Simulation summary

With r2SCAN, we obtain for AlPdTh (P-62m) (remark: metallic, and in good metals electrons carry most of the heat) a B/G of 2.65, a longitudinal wave velocity of 4.20 km/s, a transverse acoustic velocity of 2.10 km/s, a Debye sound velocity vD of 2.36 km/s, a Debye temperature of 253 K and a minimum lattice thermal conductivity of 0.61 W m⁻¹ K⁻¹.
Calculations on Al3CoGe2Zr3 (P-62m) with r2SCAN (remark: metallic, and in good metals electrons carry most of the heat) yield a B/G of 1.69, a longitudinal wave velocity of 6.18 km/s, a transverse acoustic velocity of 3.55 km/s, a Debye sound velocity vD of 3.95 km/s, a Debye temperature of 458 K and a minimum lattice thermal conductivity of 1.1 W m⁻¹ K⁻¹.
With r2SCAN, we obtain for CoFeNbZn (F-43m) (remark: metallic, and in good metals electrons carry most of the heat) a B/G of 1.87, a longitudinal wave velocity of 5.60 km/s, a transverse acoustic velocity of 3.13 km/s, a Debye sound velocity vD of 3.49 km/s, a Debye temperature of 439 K and a minimum lattice thermal conductivity of 1.2 W m⁻¹ K⁻¹.
With r2SCAN, we obtain for AlNi5 (Cmmm) (remark: metallic, and in good metals electrons carry most of the heat) a B/G of 2.07, a longitudinal wave velocity of 6.42 km/s, a transverse acoustic velocity of 3.48 km/s, a Debye sound velocity vD of 3.88 km/s, a Debye temperature of 523 K and a minimum lattice thermal conductivity of 1.5 W m⁻¹ K⁻¹.